First-principles data

When a Si vacancy with 4 added H atoms near the HfSiO₄/Si(001) interface (3.1 Å into the Si from interface 1, the upper (001) face of Si against HfSiO4) is calculated with r2SCAN meta-GGA (remark: one site in one model; this method missed its lab check), the Si-H bond length (charge state 0) is 1.496 Å, the harmonic Si-H stretch wavenumber (charge state 0) is 2151 cm-1, the anharmonic Si-H stretch wavenumber (charge state 0) is 2077 cm-1, the harmonic Si-D stretch wavenumber (charge state 0) is 1548 cm-1 and the anharmonic Si-D stretch wavenumber (charge state 0) is 1509 cm-1.